First-principles data

crystal; symmetry; system; functional; remark; result
sapphire (Al2O3); -; chlorine dopant on an oxygen site adjacent to a calcium dopant on an aluminum site, charge +2, spin 1, about C1 symmetry, nucleus: Al with 6 O at 1.80 to 2.11 Å, 5.9 Å from the atom with the most spin; PBEsol on HSE06 geometries; the sign means little, as η is near 1; quadrupole coupling eQVzz/h of ²⁷Al -6.22 MHz
wurtzite AlN; P63mc; Si on Al's site next to Zr on Al's site, charge +1, spin 1/2, about C1 symmetry, nucleus: Al with 4 N at 1.87 to 1.92 Å, 2.99 Å from the atom with the most spin; DD-PBE0 on HSE06 geometries; -; "quadrupole coupling eQVzz/h of ²⁷Al -3.91 MHz; net spin on the atom (in its Voronoi cell) 0.013 electrons"